Calculated properties

When a neutral Al monovacancy (VAl) in NaAlP₂S₆ (Fdd2, orthorhombic) (40-atom cell, from the pure elements) is calculated with r²SCAN+D3(BJ)-ATM, the E_form is 5.92 eV.

When a neutral Sr interstitial (Srᵢ) in Sr₂Pd₄Sn₃As (P-4m2, tetragonal) (30-atom cell, from the pure elements) is calculated with hybrid DFT (HSE06) (remark: doubtful: it includes the strain energy of another functional's geometry), the E_form is 2.37 eV.

When a neutral Ge monovacancy (VGe) in HfPtGe (Pnma, orthorhombic) (24-atom cell, from the pure elements) is calculated with DFT-PBEsol, the E_form is 2.36 eV.

We ran BEEF-vdW on a neutral N monovacancy (VN) (next to 3 Al and 3 Y) in YSc₃Al₂N₆ (P-3m1, trigonal) (48-atom cell, from the pure elements) and found that its E_form is 3.10 eV.

When a neutral Pt monovacancy (VPt) in Fr₂PtH₄ (I4/mmm, tetragonal) (28-atom cell, from the pure elements) is calculated with DFT (r2SCAN), the E_form is 5.13 eV.

When a neutral As vacancy in Rb2AsP2 (Fmmm) (30-atom cell, from the pure elements) is calculated with r²SCAN+D4, the E_form is 1.73 eV.

When a neutral Si monovacancy (VSi) (site 6 of 7) in ordered Si₃.₅Ge₁.₅C₂ (P1, triclinic) (28-atom cell, from the pure elements) is calculated with PET-OMAD-S (machine-learned potential) (remark: doubtful: the cell, or its vacuum, may be too small for this result), the E_form is 4.23 eV.

We ran DFT-PBEsol on a neutral O vacancy (site 1 of 3) in Sr3Nb2O7 (I4/mmm) (24-atom cell, from the pure elements) and found that its E_form is 6.57 eV.